Computed values

SmBiS₃ in Pnma, #62
functional: DD-RSH-CAM
remark: 4f levels left out
calculated bandgap difference (lowest direct − fundamental, DD-RSH-CAM): 0.00 eV

MnCrO₃(SeO₃) in P2₁, #4
functional: r2SCAN+U+rVV10
ρ_calc: 4.12 g/cc
signed distance to the hull of all other phases (positive above): 133 meV/atom